the CAN-structured SiO2 molecular sieve under 3 bar at 338 K (CF4 alone) was studied in our DFT code (PBE-D4), where its heat of adsorption equals 36.3 kJ/mol, its barrier through the crystal equals 0.106 RT and its log10 of the Henry constant in mmol/(g bar) equals 1.27.
AgLiF6 (space group No. 163) was studied in r2SCAN+rVV10, where its volume equals 12.3 Å³/atom.
HfO2: polar orthorhombic HfO2 with 1 O, 1 Y and 2 H added, and 1 Hf removed, in charge state +1, structure e17511 was studied in our DFT code (PBEsol), where its energy from the start equals 0.11 eV.
Within GGA-PBEsol, Ca2Zr3S8 (space group R-3m) is found to have a density of 3.31 g/cm³.
SnLiIO6 (space group No. 149) was studied in r2SCAN+rVV10, where its volume equals 10.4 Å³/atom.
Hf on nitride planes Al·Al·Al·Ga·Al·Al·Ga·Al·Al·Ga·Al·Al on GaN at −1% strain, In in channel plane 2 was studied in our DFT code (PBE) (remark: planes in order from the GaN), where its sheet density equals 19.9 10¹²/cm², its mean barrier height equals 1.29 eV, its least buckling of a nitride plane equals 0.59 Å, its depth of the electron gas equals 3.79 Å and its subband splitting equals 0.918 eV.
Within r²SCAN, a neutral vacant Al site (VAl) in AlLiO2 (space group No. 186) (Al-rich) is found to have a defect formation energy of 12.20 eV.
10^19.6 cm⁻³ Ga-doped Ge–50 at.% Si grown at a temperature of 900 °C was studied in our DFT code (r2SCAN) (remark: in holes, at the solubility limit), where its log10 of the doping limit per cm³ equals 20.70.
SnCuTi (11-20) (space group No. 186) was studied in r²SCAN, where its work function equals 4.44 eV.
Within VASP (PBE), 1e15 cm⁻³ doped GaAs of thickness 0.5 µm is found to have a breakdown voltage of 13.7 V, a log10 of the tunnelling current at breakdown of 3.33 A/cm², an electrons' drift velocity at breakdown of 0.553 10⁷ cm/s and a field at which holes ionise 10⁴ times per cm of 0.215 MV/cm.
Within r²SCAN, LuBiO2Cl2 (space group P4mm) is found to have a net moment of 0.00 μB/atom.
HfP2S6 (space group No. 146) was studied in vdW-DF3-opt2, where its volume equals 22.9 Å³/atom.
Within the study of a defect in HSE06 (on r2SCAN+rVV10's structures), Mg-site Li (LiMg) in Mg2PoSe (space group No. 122) is found to have a defect's acceptor level by HSE06, above the valence-band top of 0.63 eV and a defect's deepest level by HSE06, from the nearer band edge of 0.63 eV.
The (001) surface of KLa3Sb2 (space group P4/nmm) was studied in GGA-PBE, where its work function equals 1.60 eV.
Within r2SCAN+rVV10, Sc3BBi (space group No. 221) is found to have a net moment of 0.00 μB/atom.
Within r2SCAN+rVV10, KAgBr2 (space group P3m1) is found to have a density of 3.94 g/cm³, an energy above competing phases of 89 meV/atom and a cohesive energy of 2.88 eV/atom.